Crystal & Symmetry & Functional & Frequency-pressure slope of the highest phonon mode [cm-1/GPa] & Grüneisen constant of the highest-frequency vibration & Lowest Grüneisen parameter among modes from 50 cm-1 upward & Incompressibility [GPa] \\
\hline
Y6In2N & Fm-3m & r2SCAN meta-GGA & 10.2 & 1.67 & 0.7 & 62 \\